Calculated properties

clean Ni(111) single-crystal surface, ordered monolayer of the phosphonic acid C7H9O3P (R-PO(OH)2 → RPO3H* + ½ H2, R = benzyl), molecular coverage 3.21 nm⁻², 1 per periodic cell / r²SCAN+rVV10 on rev-vdW-DF2 geometries (remark: not checked against measurements; uncertain by about 0.2 μB) / adsorption-induced change in the spin magnetic moment of the ferromagnetic slab: 0.3 μB per molecule